Calculated properties

We ran hybrid DFT (HSE06) on the (Al_Ge + N_O) complex in alpha-quartz GeO2 (charge +1, spin 1/2, about C1 symmetry, nucleus: Ge with 4 O at 1.71 to 1.77 Å, 4.21 Å from the atom with the most spin) (remark: the sign means little, as η is near 1) and found that its germanium-73 quadrupole coupling constant (QCC) is -23.1 MHz and its EFG asymmetry parameter η is 1.